Task: estimate the r²SCAN+rVV10 result for a (11-1) slab of cesium lead selenide (Cs$_{2}$PbSe$_{2}$) (space group No. 14).
Answer: surface energy γ 0.21 J/m²

Q: What does r²SCAN give for a (20-21) slab of tungsten nitride (WN) (space group No. 194)?
A: The surface energy γ is 1.52 J/m².

Task: estimate the r²SCAN result for zirconium lead carbide (Zr$_{12}$Pb$_{5}$C$_{8}$) (space group No. 194).
Answer: total magnetic moment per atom 0.00 μB per atom

Task: estimate the GGA-PBEsol result for intermetallic HfCd (010) (space group No. 63).
Answer: work function Φ 4.33 eV

Q: What does HSE give for lanthanum iridium sulfide (LaIrS$_{3}$) (space group No. 62)?
A: The calculated bandgap is 1.46 eV.

Task: estimate the r²SCAN+rVV10 result for copper cadmium aluminum telluride (CuCdAlTe$_{3}$) (space group No. 8).
Answer: crystallographic density D$_{x}$ 5.52 g cm⁻³, E$_{hull}$ (compound itself excluded from the hull) 16 meV/atom and E$_{coh}$ 3.21 eV/atom

Task: estimate the r²SCAN+U result for Ba$_{7}$Cu$_{4}$Ir$_{4}$SbO$_{24}$ (space group No. 1).
Answer: formation enthalpy -1.77 eV/atom

Q: What does r²SCAN give for the (0001) surface of Ti3Ag2Al4 (space group P-3m1)?
A: The r2SCAN-calculated fluorine adsorption energy ΔE_F is -2.31 eV.

Q: What does r²SCAN give for the (010) surface of Ta2AuB (space group Cmcm) (remark: on (010), O next to Ta, H to Au)?
A: The E$_{a}$(H$_{2}$O(g) dissociative adsorption, r2SCAN) is 0.76 eV, the kinetic barrier to dissociation of surface-bound H$_{2}$O with the r2SCAN meta-GGA is 1.10 eV and the DFT-r2SCAN transition-state energy for bond cleavage in H$_{2}$O is 0.76 eV.

Task: estimate the r²SCAN result for barium hafnium zirconium nitride (BaHf$_{2}$ZrN$_{4}$) (space group No. 166).
Answer: crystallographic density D$_{x}$ 9.77 g cm⁻³, E$_{coh}$ 6.65 eV/atom and DOS at E$_{F}$ 0.258 per eV per atom

Q: What does r²SCAN give for SrYMgTaO6 (space group P21)?
A: The crystallographic density D$_{x}$ is 6.49 g cm⁻³, the E$_{hull}$ (compound itself excluded from the hull) is 18 meV/atom and the E$_{coh}$ is 6.66 eV/atom.

Task: estimate the r²SCAN result for vanadium manganese silicide (V$_{2}$MnSi$_{6}$) (space group No. 21).
Answer: max. atomic moment 1.18 Bohr magnetons, saturation magnetisation μ_0M_s 0.10 T, absolute spin polarisation at the Fermi level 83 % and energy gain of the FM state over the most stable alternative spin configuration 19 meV per magnetic atom

Q: What does HSE give for potassium sodium tin oxide (KNaSn$_{2}$O$_{3}$) (space group No. 198)?
A: The calculated direct band gap is 1.46 eV and the calculated SOC-corrected band gap is 1.33 eV.

Task: estimate the r²SCAN result for strontium indium arsenide (SrIn$_{2}$As$_{2}$) (space group No. 194).
Answer: shear modulus of elasticity 33 GPa and Young's modulus E 81 GPa

Task: estimate the r²SCAN result for zirconium titanium nitride (Zr$_{2}$TiN$_{4}$) (space group No. 227).
Answer: crystallographic density D$_{x}$ 5.32 g cm⁻³, E$_{hull}$ (compound itself excluded from the hull) 147 meV/atom and E$_{coh}$ 6.66 eV/atom

Q: What does r²SCAN+rVV10 give for bismuth mercury oxide (Bi$_{2}$HgO$_{4}$) (space group No. 12)?
A: The V/N is 16.9 Å3/atom.